PBEsol gives the point defect Rh_{Ni} in NiO in R3̄m, rhombohedral (1 in every 14 substituted) a ΔE_sub of 1.8 eV.
EAM (force field) gives CuCo₂Zr₃ in P4/mmm, tetragonal (remark: without LO-TO splitting) a highest phonon wavenumber at q = 0 (without LO–TO splitting) of 225 cm^-1.
optB88-vdW predicts that the point defect Ta_{Mo} in Mo₂Nb₂O₁₁ in R3̄m, rhombohedral (1 in every 4 substituted) (remark: doubtful: it includes the strain energy of another functional's geometry) has a ΔE_sub of -0.4 eV.
r2SCAN gives SnAlMg₄ in P4/mmm, tetragonal a cell parameter a of 4.712 angstrom and a lattice constant c of 6.735 angstrom.
r2SCAN+rVV10 gives the point defect Ga_{Co} (site 2 of 2) in Al₅Co₄Ti in P4/mmm, tetragonal (1 in every 16 substituted) a near-Fermi-level density of states (DOS, window half-width ≈ 0.4 eV) of 0.529 states/eV per atom.
PET-OMat-S (machine-learned potential) gives the point defect Ag_{Mn} in MnCaSrSe₃ in Cmcm, orthorhombic (1 in every 6 substituted) (remark: not the ground state) a ΔE_sub of 0.4 eV.
r2SCAN+D3(BJ) gives Sn₂TeS₆ in P3̄1m, trigonal an electron effective mass m* of 0.58 m0.
WC gives the (010) facet of VSc₂C₂ in C2/c, monoclinic (9.7 Å thin film) a surface energy per unit area of 2.4 J/m².